Within r²SCAN, cubic Li3TlPa4S12 in Im-3, #204 is found to have a V/N of 24.4 Å³ per atom.
trigonal BiSb2 in P-3m1, #164 was studied in r2SCAN+rVV10, where its V/N equals 32.4 Å³ per atom.